Calculated properties

Within LAK on r2SCAN geometries, an O atom (bonded to 1 In, 1 Ga and 2 Zn; 3.26 Å from the defect) at an O vacancy (charge 0; the missing O was bonded to 4 Zn; nearest metals Zn at 1.6 Å, Zn at 1.7 Å, Zn at 1.8 Å, Zn at 1.8 Å and Ga at 3.5 Å) in a-InGaZnO (In:Ga:Zn = 1:1:4) (remark: such values missed their lab check; a learned potential made the glass; the sign means little, as η is near 1) is found to have a ¹⁷O C_Q of -1.49 MHz.
Within LAK on r2SCAN geometries, an O atom (of a hydroxyl; neighbours Ga at 1.88 Å (which has 4 O), Ga at 2.02 Å (5 O); H at 0.975 Å; 0.97 Å from the defect) at interstitial H (charge -1; as a hydroxyl; nearest metals Ga at 2.4 Å, Ga at 2.4 Å, In at 3.0 Å, In at 3.0 Å and Zn at 3.3 Å) in a-InGaZnO (In:Ga:Zn = 3:1:1) (remark: such values missed their lab check; a learned potential made the glass; metals trap two of the electrons, and in HSE06 such forms are almost never as stable as charge +1; includes a lasting rearrangement of the glass; the sign means little, as η is near 1) is found to have a ¹⁷O C_Q of 6.49 MHz and an asymmetry parameter of the nuclear quadrupole interaction of 0.97.
Within LAK on r2SCAN geometries, an O atom (bonded to 1 In and 2 Ga at 1.83 to 2.18 Å) (the higher in coupling of 2 such) in a-InGaZnO (In:Ga:Zn = 2:3:1) (melt-quench model no. 7, without defects) (remark: such values missed their lab check; a learned potential made the glass) is found to have a ¹⁷O C_Q of 3.80 MHz.
An O atom (bonded to 3 In and 1 Ga; 3.21 Å from the defect) at an O vacancy (charge +2; the missing O was bonded to 2 In and 1 Ga; nearest metals Ga at 2.1 Å, In at 2.4 Å, In at 2.4 Å, Zn at 2.9 Å and In at 3.5 Å) in a-InGaZnO (In:Ga:Zn = 10:1:1) was studied in LAK on r2SCAN geometries (remark: such values missed their lab check; a learned potential made the glass), where its ¹⁷O C_Q equals -3.85 MHz.
Within LAK on r2SCAN geometries, an O atom (bonded to 2 Ga and 2 Zn; 2.75 Å from the defect) at an O vacancy (charge 0; the missing O was bonded to 1 Ga and 2 Zn; nearest metals Ga at 1.5 Å, Zn at 1.5 Å, Zn at 1.9 Å, Ga at 3.0 Å and Zn at 3.3 Å) in amorphous Ga-Zn oxide (Ga:Zn = 1:2) (remark: such values missed their lab check; a learned potential made the glass) is found to have a ¹⁷O C_Q of 2.62 MHz.
Within LAK on r2SCAN geometries, an O atom (neighbours Zn at 1.96 Å (which has 4 O), In at 2.11 Å (5 O), In at 2.17 Å (4 O), In at 2.37 Å (6 O); 2.52 Å from the defect) at an O vacancy (charge +2; the missing O was bonded to 4 In; nearest metals In at 2.2 Å, In at 2.3 Å, In at 2.4 Å, In at 2.8 Å and Zn at 3.2 Å) in amorphous In-Zn-O with In:Zn = 1:1 (remark: such values missed their lab check; a learned potential made the glass) is found to have a ¹⁷O C_Q of -2.56 MHz and an asymmetry parameter of the nuclear quadrupole interaction of 0.66.
An O atom (bonded to 1 In, 1 Ga and 1 Zn; 3.77 Å from the defect) at an O vacancy holding two H (charge 0; as two H on metals; the missing O was bonded to 1 In and 3 Zn; nearest metals Zn at 1.8 Å, In at 1.9 Å, Zn at 2.0 Å, Zn at 3.2 Å and Zn at 3.2 Å) in low-density a-InGaZnO4 (ρ = 4.75 g/cm³) was studied in HSE06 on r2SCAN geometries (remark: such values missed their lab check; a learned potential made the glass; includes a lasting rearrangement of the glass), where its ¹⁷O C_Q equals 3.94 MHz.
An O atom (bonded to 4 In; 3.43 Å from the defect) at an O vacancy (charge 0; the missing O was bonded to 4 In; nearest metals In at 1.8 Å, In at 1.9 Å, In at 2.4 Å, In at 2.5 Å and Ga at 3.5 Å) in amorphous In-Ga oxide (In:Ga = 2:1) was studied in LAK on r2SCAN geometries (remark: such values missed their lab check; a learned potential made the glass), where its ¹⁷O C_Q equals 2.91 MHz.
Within HSE06 on r2SCAN geometries, an O atom (bonded to 3 Ga and 1 Zn; 3.94 Å from the defect) at interstitial H (charge -1; as a hydroxyl; nearest metals Ga at 2.3 Å, Ga at 2.5 Å, Ga at 2.5 Å, Ga at 2.9 Å and In at 3.3 Å) in amorphous In-Ga-Zn oxide (In:Ga:Zn = 1:4:1) (remark: such values missed their lab check; a learned potential made the glass; metals trap two of the electrons, and in HSE06 such forms are almost never as stable as charge +1; includes a lasting rearrangement of the glass) is found to have a ¹⁷O C_Q of 3.21 MHz.
Within DFT (r2SCAN), an O atom (bonded to 4 In; 3.40 Å from the defect) at an O vacancy holding one H (charge +1; as H on metal; the missing O was bonded to 4 In; nearest metals In at 2.3 Å, In at 2.4 Å, In at 2.5 Å, In at 2.5 Å and In at 3.0 Å) in amorphous In2O3 (remark: such values missed their lab check; a learned potential made the glass) is found to have a ¹⁷O C_Q of -1.21 MHz and an asymmetry parameter of the nuclear quadrupole interaction of 0.15.
An O atom (bonded to 4 Zn; 3.91 Å from the defect) at interstitial H (charge -1; as H on metal; nearest metals Ga at 1.5 Å, Zn at 2.8 Å, Zn at 2.9 Å, Ga at 3.1 Å and Ga at 3.2 Å) in amorphous Ga-Zn oxide (Ga:Zn = 1:1) was studied in DFT (r2SCAN) (remark: such values missed their lab check; a learned potential made the glass; usually not the lowest form at this charge), where its ¹⁷O C_Q equals 2.28 MHz and its asymmetry parameter of the nuclear quadrupole interaction equals 0.56.
Within HSE06 on r2SCAN geometries, an O atom (bonded to 3 In and 1 Zn; 3.81 Å from the defect) at an O vacancy holding two H (charge +2; as one H on metal and a hydroxyl; the missing O was bonded to 2 In and 1 Zn; nearest metals Zn at 1.8 Å, In at 2.2 Å, In at 2.5 Å, In at 3.4 Å and In at 3.4 Å) in amorphous In-Zn-O with In:Zn = 5:1 (remark: such values missed their lab check; a learned potential made the glass) is found to have a ¹⁷O C_Q of 3.50 MHz.